DFT results

revPBE gives neutral aluminum on the cobalt site in Al2AgCo [P4/mmm] (-2.4% biaxial epitaxial strain on (001) (ordered-phase indexing), 32-atom simulation cell, elemental phases as reference) (remark: doubtful: it includes the strain energy of another functional's geometry) a formation energy E_f of 1.94 eV.
DFT (PBE) predicts that a neutral vacant selenium site (site 5 of 6) in ordered In0.5Ga0.5AlSe3 [P1] (30-atom supercell, elemental reference states) (remark: doubtful: it includes the strain energy of another functional's geometry) has a formation energy E_f of 3.30 eV.
r2SCAN+D3(BJ) predicts that a neutral vacant tantalum site in WTaS2Se2 [P-6m2] (24-atom supercell, elemental reference states) has a formation energy E_f of 5.88 eV.
DFT (PBEsol) predicts that neutral arsenic on the phosphorus site (site 3 of 3) in Al5GaP3As3 [P3m1] (48-atom supercell, elemental reference states) has a formation energy E_f of 0.27 eV.
MACE-MPA-0 (machine-learned potential) gives a neutral Si-on-Cd antisite in CdSnSi2O6 [C2/c] (40-atom cell, from the pure elements) a formation energy E_f of 0.37 eV.
MS2 gives a neutral vacant molybdenum site in ordered W0.5Mo0.5Se2 [P-6m2] (24-atom supercell, elemental reference states) (remark: doubtful: it includes the strain energy of another functional's geometry) a formation energy E_f of 5.49 eV.
r2SCAN+D3(BJ) gives a neutral Al vacancy (site 1 of 4) in Al4Te2SeS [P3m1] (32-atom cell, from the pure elements) (remark: doubtful: it includes the strain energy of another functional's geometry) a formation energy E_f of 1.85 eV.
SevenNet-0 (machine-learned potential) predicts that a neutral vacant scandium site in TiSc2SiO7 [Cm] (33-atom supercell, elemental reference states) has a formation energy E_f of 13.21 eV.
DFT (PBE) predicts that the neutral oxygen interstitial in epsilon-Ti2N (in the nitrogen-rich limit, using a cell of 24 atoms) has a formation energy E_f of -3.94 eV.
MACE-MPA-0 (machine-learned potential) predicts that a neutral vacant titanium site (site 3 of 3) in Ti5TlSe8 [C2/m] (28-atom supercell, elemental reference states) has a formation energy E_f of 2.14 eV.
DFT (PBEsol) predicts that a neutral Al vacancy in CsAlO2 [Fd-3m] (32-atom cell, from the pure elements) (remark: doubtful: it includes the strain energy of another functional's geometry) has a formation energy E_f of 12.64 eV.
r2SCAN+D3(BJ) predicts that neutral tellurium on the selenium site (next to 3 Mo) in TiMoSe2Te2 [P3m1] (24-atom supercell, elemental reference states) has a formation energy E_f of 0.52 eV.
DFT (PBEsol) gives neutral boron on the gallium site in Al2GaBN4 [Fmm2] (32-atom supercell, elemental reference states) (remark: doubtful: it includes the strain energy of another functional's geometry) a formation energy E_f of -0.54 eV.
DFT (r2SCAN) predicts that a neutral bromine interstitial in ordered AgBr0.75Cl0.25 [Pm-3m] (32-atom supercell, elemental reference states) has a formation energy E_f of 1.14 eV.
DFT (PBE) predicts that a neutral vacant tellurium site (site 1 of 2) in ordered CdS0.25Se0.25Te0.5 [P3m1] (32-atom supercell, elemental reference states) has a formation energy E_f of 2.30 eV.
DFT (PBEsol) predicts that a neutral hafnium interstitial in ordered Hf0.75Zr0.25O2 [Amm2] (24-atom supercell, elemental reference states) (remark: doubtful) has a formation energy E_f of 4.23 eV.
DFT (PBEsol) gives a neutral vacant boron site (9-fold site) in RuScB [P31m] (27-atom supercell, elemental reference states) a formation energy E_f of 0.86 eV.
SevenNet-l3i5 (machine-learned potential) predicts that a neutral vacant germanium site (next to 4 Ge) in PbGe3 [P-4m2] (in the germanium-rich limit, using a cell of 32 atoms) has a formation energy E_f of 0.70 eV.
DFT (r2SCAN) predicts that a neutral Co vacancy in CoSbS [P213] (24-atom cell, from the pure elements) has a formation energy E_f of 2.42 eV.
PET-OMat-S (machine-learned potential) gives a neutral vacant nitrogen site in rock salt ScN (in the scandium-rich limit, using a cell of 54 atoms) a formation energy E_f of -0.65 eV.
DFT (PBE) gives a neutral vacant gallium site in ordered Sc0.8Ga0.2N [R-3m] (40-atom supercell, elemental reference states) a formation energy E_f of 5.50 eV.
DFT (PBE) predicts that a neutral vacant oxygen site (site 1 of 3) in Ti3WO8 [Cmmm] (24-atom supercell, elemental reference states) has a formation energy E_f of 5.03 eV.
DFT (PBEsol) gives a neutral vacant oxygen site (site 4 of 4) in Pt3InAgO8 [R3m] (26-atom supercell, elemental reference states) a formation energy E_f of 1.98 eV.
revPBE gives a neutral vacant manganese site in Ti2NiMnO6 [R3] (40-atom supercell, elemental reference states) (remark: doubtful: it includes the strain energy of another functional's geometry) a formation energy E_f of 2.62 eV.